Computed values

LiMnPO₄ (LMP) [Cmcm] (at 600 K) was studied in r2SCAN+U, where its frequency at which the normalised accumulated lattice thermal conductivity for 100 nm crystallites reaches 50% equals 100 1/cm and its frequency at which the normalised accumulated lattice thermal conductivity for 100 nm crystallites reaches 90% equals 312 1/cm.

Within r2SCAN+rVV10, Ba2Ag2NpS5 [C2/m] (at 300 K) is found to have a frequency at which the normalised accumulated lattice thermal conductivity for 100 nm crystallites reaches 50% of 41 1/cm and a frequency at which the normalised accumulated lattice thermal conductivity for 100 nm crystallites reaches 90% of 95 1/cm.

Within r2SCAN, Cu3AsSeS3 [Cm] (at 300 K) is found to have a frequency at which the normalised accumulated lattice thermal conductivity for 100 nm crystallites reaches 50% of 45 1/cm and a frequency at which the normalised accumulated lattice thermal conductivity for 100 nm crystallites reaches 90% of 93 1/cm.

CeK₂Se₄Sr [P2/m] (at 300 K) was studied in r2SCAN+rVV10, where its frequency at which the normalised accumulated lattice thermal conductivity for 100 nm crystallites reaches 50% equals 63 1/cm and its frequency at which the normalised accumulated lattice thermal conductivity for 100 nm crystallites reaches 90% equals 130 1/cm.